Computed values

At the DFT (PBEsol) level, the (101) facet of Ca2Cu4Mg [#140] (6.0 Å thick film) shows a vacuum work function of 3.5 eV.
At the r2SCAN+SOC level, the (100) facet of Al8Mo2W [#12] (9.0 Å thick film) shows a vacuum work function of 4.1 eV.
According to HISS, the (100) facet of Sc3Se [#82] (11.0 Å thick film) has a vacuum work function of 2.9 eV.
According to r2SCAN meta-GGA, the (100) facet of PuSbTe [#129] (10.7 Å thick film) has a vacuum work function of 4.2 eV.
At the DFT (PBEsol) level, the (10-10) surface of Sc2SbSe [R-3m] (10.2 Å film) shows a vacuum work function of 3.7 eV.
According to DFT (PBEsol), the (11-20) surface of SrHfB2C2 [P-3m1] (4.4 Å film) has a vacuum work function of 2.7 eV.
At the HSEsol level, the (100) surface of CaPtAl [Pnma] (7.1 Å film) shows a vacuum work function of 4.3 eV.
At the r2SCAN+rVV10 level, the (001) facet of IrScY [#62] (4.3 Å thick film) shows a vacuum work function of 2.8 eV.
At the MS0 level, the (110) facet of MoRh [#123] (9.6 Å thick film) shows a vacuum work function of 4.4 eV.
According to BEEF-vdW, the (110) surface of Ni8In [I4/mmm] (10.7 Å film) has a vacuum work function of 5.0 eV.
According to DFT (PBEsol), a (110) film of HfPtNiIn (about 9 Å thick) has a vacuum work function of 4.3 eV.
At the GAM level, the (110) facet of AgCu5Zn4 [#123] (4.2 Å thick film) (remark: doubtful: the cells may differ in a second way, such as a distortion that only some of them made, so their differences needn't come from the stated change) shows a vacuum work function of 4.2 eV.